First-principles data

[HSE06] Mn7Pd (Im-3m): calculated band gap = 0.00 eV